Compound & Space group & Case & Method & Mean lattice thermal conductivity at 300 K by the Boltzmann equation in a learned potential [W/(m K)] & Lattice thermal conductivity in its best direction at 300 K by the Boltzmann equation in a learned potential [W/(m K)] & Lattice thermal conductivity in its worst direction at 300 K by the Boltzmann equation in a learned potential [W/(m K)] & Ratio of the best direction's lattice thermal conductivity to the worst's at 300 K by the Boltzmann equation in a learned potential & Mean lattice thermal conductivity with one isotope of each element at 300 K by the Boltzmann equation in a learned potential [W/(m K)] & Mean width of the phonons, as a share of their frequency, at 300 K by the Boltzmann equation in a learned potential [%] \\
\hline
pyrochlore yttrium pyrogermanate & - & temperature: 300 & Boltzmann equation in PET-MAD, on a structure that the potential relaxed and DFT didn't & 8.47 & 8.47 & 8.47 & 1.00 & 8.51 & 1.88 \\
Ti$_3$Ca$_2$O$_8$ & C2/m & temperature: 300 & Boltzmann equation in PET-MAD, on a structure that the potential relaxed and DFT didn't & 3.47 & 3.93 & 2.74 & 1.43 & 3.48 & 6.30 \\
In$_2$Bi$_2$Se$_5$ & P$\bar{3}$m1 & temperature: 300 & Boltzmann equation in PET-MAD, on a structure that the potential relaxed and DFT didn't & 3.15 & 4.51 & 0.44 & 10.26 & 3.20 & 2.35 \\
Ca2GaGeN & P21/m & temperature: 300 & Boltzmann equation in PET-MAD, on a structure that the potential relaxed and DFT didn't & 3.11 & 4.05 & 1.90 & 2.13 & 3.15 & 2.41 \\
InBa$_3$As$_3$ & Pnma & temperature: 300 & Boltzmann equation in PET-MAD, on a structure that the potential relaxed and DFT didn't & 0.98 & 1.66 & 0.60 & 2.75 & 0.98 & 2.20 \\